Compound & Space group & Method & Result \\
\hline
Ag2BaF8 & I-4 & r2SCAN & occupation n_4d per Ag atom 8.9; occupied Ag 4d band center relative to the valence band maximum -2.76 eV; occupation n_5p per Ba atom 6.0; occupied Ba 5p band center relative to the valence band maximum -8.62 eV; occupation n_2p per F atom 5.6; occupied F 2p band center relative to the valence band maximum -1.75 eV \\
C5H4ClN2O2Rh & P21/c & r2SCAN+rVV10 & occupation n_4d per Rh atom 7.9; occupied Rh 4d band center relative to the valence band maximum -3.37 eV; occupation n_2p per C atom 2.5; occupied C 2p band center relative to the valence band maximum -6.69 eV; occupation n_2p per O atom 4.4; occupied O 2p band center relative to the valence band maximum -7.72 eV \\
In3Co2Y3 & C2/m & r2SCAN & occupation n_4d per Y atom 2.1; yttrium 4d band centre (filled states only, Fermi level at zero) -2.02 eV; occupation n_3d per Co atom 7.8; cobalt 3d band centre (filled states only, Fermi level at zero) -2.29 eV; occupation n_5s per In atom 1.2; indium 5s band centre (filled states only, Fermi level at zero) -6.01 eV \\
CdTl3Na3Cl8 & R-3m & r2SCAN+rVV10 & occupation n_6s per Tl atom 1.9; occupied Tl 6s band center relative to the valence band maximum -3.15 eV; occupation n_6p per Tl atom 0.8; occupation n_4d per Cd atom 10; occupied Cd 4d band center relative to the valence band maximum -7.01 eV; occupation n_3p per Cl atom 5.6 \\